Computed values

HSE06 gives a (10-10)-oriented slab of Ni2InGa2 (thickness ≈ 11 Å, indices referred to the ordered cell) a near-Fermi-level density of states (DOS, window half-width ≈ 0.2 eV) of 0.326 states/eV per atom.

PBE0 predicts that substitutional Sr on the Cs site (Sr_{Cs}) in Cs2PtF6 (cesium hexafluoroplatinate(IV)) [P-3m1, trigonal] (doped with 25% strontium) has a calculated gap between the highest occupied and lowest unoccupied levels of 3.946 eV, a total magnetization of the cell of 1 Bohr magnetons and a largest atomic spin magnetic moment of 0.543 Bohr magnetons.

r2SCAN+rVV10 gives a neutral Ir vacancy in Hf2Cr3Ir [P63/mmc] (36-atom cell, from the pure elements) (remark: doubtful: it includes the strain energy of another functional's geometry) an E_f of 5.42 eV.

r²SCAN gives substitutional Zr on the Ta site (Zr_{Ta}) in Hf2TaMoSi2 [Pmc21, orthorhombic] (1 out of 4) an energy of substitution of 0.41 eV.